At the HSEsol level, a (110)-oriented surface of B2 ThSe (5.1 Å slab) shows a vacuum work function of 2.47 eV.

According to HSE06+D3, a 2D sheet of Ag1 In1 P2 Se6 (space group P-31c) (1L nanosheet) has a cleavage energy E$_{cl}$ of 0.21 J m⁻².

According to HSE, a (10-10) film of Cu5Al (about 8 Å thick ({11-20} on the underlying hexagonal axes), with Co for the outermost Cu) has a calculated band gap of 0.00 eV.

At the HSE level, a (100)-oriented surface of Ag2 Pd3 Pt1 (space group P2$_{1}$/m) (7.9 Å slab) shows a calculated band gap of 0.00 eV.

At the optB88-vdW level, a (001)-oriented surface of Au4 Bi3 Sn2 (space group C2/m) (8.1 Å slab) shows a vacuum work function of 4.43 eV.

According to PBEsol+SOC, Nd1 Ru4 Sb12 (space group Im-3) has a density of electronic states g(E) within roughly 0.4 eV on either side of the Fermi level of 0.778 states/eV per atom, a maximum local spin moment of 3.115 μ_B and a highest atom-resolved orbital moment m$_{L}$ in absolute value of 1.980 μ_B.

At the HSE level, Ag3ZnAl6 (space group P-3m1) shows a density of electronic states g(E) within roughly 0.2 eV on either side of the Fermi level of 0.232 states/eV per atom.

According to GGA-PBEsol, the (11-20) surface of LiMgH3 (space group R-3) (7.4 Å film) has a calculated lowest direct band-gap energy E$_{dir}$ of 3.404 eV.